According to PBE+D3, Si$_{2}$GeO$_{6}$ [C222] has a calculated direct band gap of 4.565 eV.